DFT results

tetragonal LaMgAgSn2 (space group I-4m2) was studied in r2SCAN meta-GGA, where its quadrupole coupling size (Mg) equals 3.22 MHz, its highest NQR line (Mg) equals 0.966 MHz, its field gradient Vzz (Ag) equals -2.21 ×10²¹ V/m², its field gradient's asymmetry (Ag) equals 0.00, its field gradient Vzz (Sn) equals 14.6 ×10²¹ V/m² and its field gradient's asymmetry (Sn) equals 0.57. monoclinic MnSb2N4H8S4 (space group C2/c) was studied in r2SCAN+rVV10, where its quadrupole coupling size (Sb) equals 339 MHz and its highest NQR line (Sb) equals 97.9 MHz.